Computed values

V2Pb [I4/mmm, tetragonal], on the lattice of Ta2Pb | HSE06 | calculated bandgap 0.00 eV
Zn3Zr2TiN6 [C2/m] | r²SCAN+SOC (remark: doubtful) | conduction-band effective mass 0.91 m₀
CsBeCl3 [Cmc21] | MS2 | conduction-band effective mass 0.46 m₀
Hf2CN4 [P-3m1, trigonal] | PBEsol | wavenumber of the lowest-lying optical phonon at the Brillouin zone centre (negative if imaginary) 114.6 cm^-1 | average high-frequency dielectric constant 6.422 | isotropically averaged refractive index n(λ → ∞) 2.534 | linear birefringence (e-ray index minus o-ray index) 0.384